Simulation summary

an adlayer of NH2 on Al-terminated NiAl(100) (1.0 nm² cell) was studied in rev-vdW-DF2 (remark: not checked against measurements; a forced packing, past saturation), where its adsorbate formation energy averaged over the layer, 16.1 nm⁻², with chemical potentials set by NH3(g) and H2(g) equals -0.20 eV.

The etch step (*Si)2SiCl2 + F(g) → (*Si)SiCl2F + *Si• (F• breaking the Si-Si back bond; once the site has reacted with 1 Cl2) on Si(100)-(2×1), with one Cl on each dimer atom (1.18 nm² cell) was studied in r2SCAN+rVV10 (remark: not checked against measurements; includes the strain of a crowded layer; the path was followed in a higher electronic state), where its ΔE_rxn (separated reactants → product) equals -4.94 eV.

the formation of SiH3* and HI* from SiH4* and I* on Si-terminated MoSi2(10-11) (hexagonal phase) was studied in rev-vdW-DF2 (remark: not checked against measurements; the surface itself rearranges), where its Δ_rE for separately adsorbed species equals 0.68 eV.

Within r2SCAN ΔSCF, a Zn atom (with a share of the trapped electrons; neighbours O at 1.94, 2.00 and 2.09 Å; nearest metal Ga at 2.40 Å; 4.02 Å from the defect) at interstitial H (charge -1; as a hydroxyl; nearest metals Zn at 2.2 Å, Zn at 2.4 Å, Zn at 2.5 Å, Zn at 2.6 Å and Zn at 2.7 Å) in amorphous Ga-Zn oxide (Ga:Zn = 1:2) (remark: not checked against measurements; a learned potential made the glass; metals trap two of the electrons, and in HSE06 such forms are almost never as stable as charge +1; includes a lasting rearrangement of the glass; without the cell's charged background, about 0.2 eV higher per unit of positive charge) is found to have a Zn 2p XPS binding energy shift vs. the mean over Zn atoms in the defect-free film of -0.44 eV.

Within harmonic transition-state theory on rev-vdW-DF2, the dissociation of (CH3)3CNH2* into (CH3)3CNH* and H* on the Al-terminated Al3Ta(110) surface precovered with 17.2 Al atoms/nm² (1.4 nm² cell) (remark: this method missed its lab check on clean surfaces' barriers) is found to have a log10 of the forward rate constant in s⁻¹ at 200 °C of 3.3, a log10 of the forward rate constant in s⁻¹ at 300 °C of 5.1, a log10 of the forward rate constant in s⁻¹ at 400 °C of 6.3, a log10 of the reverse rate constant in s⁻¹ at 300 °C, per site at unit coverages of 0.5 and a log10 of the reactive sticking coefficient at 300 °C of -4.1.

An O atom (bonded to 1 Ga and 2 Zn; 2.92 Å from the defect) at an O vacancy (charge +2; the missing O was bonded to 1 Ga and 2 Zn; nearest metals Zn at 2.4 Å, Zn at 2.5 Å, Ga at 3.0 Å, Zn at 3.1 Å and Ga at 3.3 Å) in amorphous multicomponent oxide with In, Ga and Zn cations in a mole ratio of 1:1:2 was studied in r2SCAN meta-GGA (remark: not checked against measurements; a learned potential made the glass; without the cell's charged background, about 0.2 eV higher per unit of positive charge; with the core hole its sign may differ), where its initial-state O 1s core-level binding energy shift relative to the O average in the defect-free film equals -0.03 eV and its O 1s binding energy shift without final-state effects, relative to the same atom in the absence of the defect equals 0.27 eV.

The reaction O-Hf(C5H5)(NMe2)2* + H2O → O-Hf(C5H5)(NMe2)(OH)* + HNMe2 (co-reactant's ligand exchange; following O-H* + HfCp(NMe2)3 → O-Hf(C5H5)(NMe2)2* + HNMe2; the grafted Hf is bonded to two O of the surface) on amorphous InGaZnO4 with 6.9 OH/nm² (1.16 nm² cell) was studied in r2SCAN+rVV10 (remark: one patch of a glass that a learned potential made), where its zero-point energy correction to the adsorption energy before reaction equals 0.12 eV and its ΔZPE of reaction (separated reactants → separated products) equals 0.02 eV.

Within rev-vdW-DF2, the Al cluster of 3 atoms on β-Si3N4(10-10) carrying 4.5 NH2/nm² and 4.5 NH/nm² (lowest form found, unreacted with the surface) (remark: the same calculation in r2SCAN+rVV10 missed its lab check; the flat form isn't level) is found to have an energy per atom above the bulk-metal reference of 1.30 eV and an E_b/n relative to isolated gas-phase atoms (positive = bound) of 2.05 eV.